With PBE+U, we obtain for monoclinic manganese(III) fluoride (C2/m, no. 12) a formation energy of -2.69 eV atom⁻¹. When MnF3 (C2/c) is measured, the formation enthalpy is -256 kcal/mol (298 K, mass spectrometry and calorimetry). Calculations on rhombohedral MgAg5Ga3 (R-3c, no. 167) with GGA-PBE yield a formation energy of -0.06 eV atom⁻¹. Calculations on monoclinic NiCrBr4 (Pc, no. 7) with r2SCAN+U+rVV10 yield a formation energy of -0.79 eV atom⁻¹. Calculations on Ba2ScTaS6 (P21/c) with GGA-PBE yield a formation energy of -1.72 eV atom⁻¹. With r²SCAN, we obtain for orthorhombic NbMnCo (Cmcm, no. 63) a formation energy of -0.08 eV atom⁻¹. With r2SCAN+rVV10, we obtain for tetragonal platinum(II) bromide (I41/a, no. 88) a formation energy of -0.20 eV atom⁻¹. When PtBr2 (phase not stated) is measured, the formation enthalpy is -19.2 kcal/mol (298 K). Calculations on cubic ruthenium diarsenide (Fm-3m, no. 225) with r²SCAN yield a formation energy of -0.09 eV atom⁻¹. With r²SCAN, we obtain for tetragonal La2IrSi (I41md, no. 109) a formation energy of -0.83 eV atom⁻¹. With r²SCAN, we obtain for tetragonal BaRh2SnGe (P4/nmm, no. 129) a formation energy of -0.72 eV atom⁻¹. Calculations on orthorhombic Sc2Mo3Si4 (Pnma, no. 62) with r²SCAN yield a formation energy of -0.74 eV atom⁻¹. With r²SCAN, we obtain for tetragonal K2TcO4 (I4/mmm, no. 139) a formation energy of -1.77 eV atom⁻¹. With rev-vdW-DF2, we obtain for orthorhombic indium oxychloride (Pmmn, no. 59) a formation energy of -1.51 eV atom⁻¹. Calculations on orthorhombic LiAgS (Cmme, no. 67) with r²SCAN yield a formation energy of -0.81 eV atom⁻¹. Calculations on orthorhombic Lu3BiO6 (Ibca, no. 73) with r²SCAN yield a formation energy of -3.17 eV atom⁻¹. Calculations on monoclinic Sc3TiFe2Si4 (Cm, no. 8) with r²SCAN yield a formation energy of -0.69 eV atom⁻¹. Calculations on rhombohedral KLiPbCl6 (R3, no. 146) with r2SCAN+rVV10 yield a formation energy of -1.45 eV atom⁻¹. Calculations on cubic PtGeS (P213, no. 198) with r²SCAN yield a formation energy of -0.66 eV atom⁻¹. With r²SCAN, we obtain for hexagonal Ta2B9 (P-62m, no. 189) a formation energy of 0.20 eV atom⁻¹. With GGA-PBE, we obtain for orthorhombic NaVN2 (Pna21, no. 33) a formation energy of -0.73 eV atom⁻¹. Calculations on FeHPO3 (Cmc21) with r2SCAN+U yield a formation energy of -1.75 eV atom⁻¹. With r²SCAN, we obtain for tetragonal Sr2Be2RuO7 (P-421m, no. 113) a formation energy of -2.29 eV atom⁻¹. With HSE, we obtain for monoclinic Ra2AcSbO6 (P21, no. 4) a formation energy of -2.47 eV atom⁻¹. Calculations on monoclinic AuNbI6 (C2/m, no. 12) with r2SCAN+rVV10 yield a formation energy of -0.34 eV atom⁻¹. Calculations on orthorhombic PdZn2 (Pnma, no. 62) with r²SCAN yield a formation energy of -0.43 eV atom⁻¹.